{"formula": "Li2HgSiSe4", "sg": "Ama2", "xc": "GGA-PBEsol", "remark": "doubtful", "reciprocal of the direction-averaged inverse hole effective mass [m_e]": 0.627}
{"formula": "BaHfAs2O8", "sg": "P-3m1", "xc": "r²SCAN", "second-order elastic constant C13 [GPa]": 26.19, "second-order elastic constant C33 [GPa]": 81.60, "second-order elastic constant C44 [GPa]": 41.40, "ν (Hill average)": 0.254, "longitudinal sound speed in the polycrystalline material [km s⁻¹]": 4.861, "polycrystalline transverse sound velocity [km s⁻¹]": 2.791}
{"formula": "In5Al3P4Sb4", "sg": "R3m", "case": "(0001)-plane biaxial strain: +1.6%, cell clamped out of plane", "xc": "HSE", "calculated energy gap [eV]": 0.16}
{"formula": "CS2", "sg": "Pa-3", "case": "(001) plane strained biaxially by -1.6%", "xc": "SevenNet-l3i5+D3(BJ) (machine-learned potential)", "atomic volume [A^3/atom]": 25.9}
{"formula": "AgAl2S4", "sg": "P-42m", "case": "(001) plane strained biaxially by +1%", "xc": "r2SCAN+D3(BJ)-ATM", "DOS within ~0.2 eV of EF [states/eV per atom]": 0.628, "strain energy [meV per atom]": 1.347, "average in-plane stress (σxx + σyy)/2 (tensile > 0) [GPa]": 0.880}
{"formula": "Rb2PbBr4", "sg": "C2/m", "xc": "mTASK", "reciprocal of the direction-averaged inverse hole effective mass [m_e]": 1.635}
{"formula": "RbAuCl4", "sg": "P2_1/c", "xc": "GGA-PBEsol", "reciprocal of the direction-averaged inverse hole effective mass [m_e]": 2.619}
{"formula": "W4Ni3", "sg": "P6/mmm", "xc": "MACE-MPA-0 (machine-learned potential)", "atomic volume [A^3/atom]": 13.5}
{"formula": "CuCrTe2", "sg": "R-3m", "xc": "r²SCAN", "DOS within ~0.2 eV of EF [states/eV per atom]": 0.084, "spin polarisation of the electronic states near the Fermi level [%]": 88.07, "GH [GPa]": 13.26, "Hill-averaged Young's modulus [GPa]": 36.55, "second-order elastic constant C11 [GPa]": 67.34, "second-order elastic constant C12 [GPa]": 22.89}
{"formula": "In5N2P2Sb", "sg": "R3m", "case": "at 4 gigapascals", "xc": "BEEF-vdW", "atomic volume [A^3/atom]": 22.7}
{"formula": "BaYGe2", "sg": "Cmcm", "xc": "HSE12s", "calculated energy gap [eV]": 0.00}
{"formula": "Cd2InVAs4", "sg": "I-4", "case": "-0.75% biaxial strain in the (001) plane", "xc": "HSE", "atomic volume [A^3/atom]": 26.2}
{"formula": "LiNbO3-type ZnGeO3", "sg": "R3c", "case": "(11-20) plane strained biaxially by -2.4%", "xc": "DFT-LDA", "photon energy at which the absorption coefficient reaches 10 μm⁻¹ [eV]": 3.905, "optical reflectance for 589 nm light [%]": 14.53, "real refractive index (589 nm)": 2.232, "extinction coefficient k at 589 nm": 0.002, "real refractive index (193 nm)": 2.355, "extinction coefficient k at 193 nm": 0.667}
{"formula": "Sr2AuBiO6", "sg": "C2/m", "xc": "GGA-PBEsol", "bulk modulus [GPa]": 101}
{"formula": "Ti2V2SSe7", "sg": "P3m1", "xc": "r2SCAN+D3(BJ)", "heat of formation [eV/atom]": -1.01}
{"formula": "Mg2Cd2ZnSe5", "sg": "R3m", "xc": "SCAN+rVV10", "reciprocal of the direction-averaged inverse hole effective mass [m_e]": 0.604}